DFT results

optB88-vdW run on NSnYZn2 in P4/mmm finished: density of states within about 0.2 eV of the Fermi level = 0.153 states/eV per atom
MS-B86bl run on BaGaSr in F-43m finished: density of states within about 0.2 eV of the Fermi level = 1.303 states/eV per atom, mean Fermi velocity = 2.303 10⁵ m/s
GGA-PBEsol run on Co2FePd in P4mm finished: density of states within about 0.2 eV of the Fermi level = 0.812 states/eV per atom, mean Fermi velocity = 3.581 10⁵ m/s, spin polarisation near the Fermi level = -58.09 %, shear modulus (Hill average) = 93.71 GPa, Young's modulus (Hill average) = 245.8 GPa, elastic constant C11 = 382.7 GPa
r²SCAN run on CMn3Pd in Pm-3m (remark: not the ground state) finished: density of states within about 0.2 eV of the Fermi level = 0.775 states/eV per atom, spin polarisation near the Fermi level = -65.14 %, largest spin moment on one atom = 3.487 μB
r2SCAN+D3(BJ) run on Sr2MgAlIn2 in Cm, +2.25% uniaxial strain along [010] finished: density of states within about 0.2 eV of the Fermi level = 0.379 states/eV per atom, energy relative to the unstrained cell = 3.309 meV/atom, uniaxial stress, positive in tension = 1.570 GPa
GGA-PBEsol run on MnTaTi in Imma (remark: doubtful: it relaxed to a cell whose proportions differ from the given one's by over 8%) finished: density of states within about 0.2 eV of the Fermi level = 0.724 states/eV per atom, shear modulus (Hill average) = 82.58 GPa, Young's modulus (Hill average) = 218.8 GPa, Poisson's ratio (Hill average) = 0.325, longitudinal speed of sound in a polycrystal = 5.425 km/s, transverse speed of sound in a polycrystal = 2.765 km/s
r²SCAN run on Ca5Mg in P4/mmm finished: density of states within about 0.2 eV of the Fermi level = 1.052 states/eV per atom, Drude plasma energy (mean over directions) = 3.965 eV, Drude plasma energy (in the basal plane) = 4.045 eV, Drude plasma energy (along c) = 3.801 eV, resistivity times mean free path, ρλ (mean over directions) = 16.49 10⁻¹⁶ Ω m², resistivity times mean free path, ρλ (in the basal plane) = 16.30 10⁻¹⁶ Ω m²
r²SCAN run on Cr3Si-type GeV3 finished: density of states within about 0.2 eV of the Fermi level = 1.407 states/eV per atom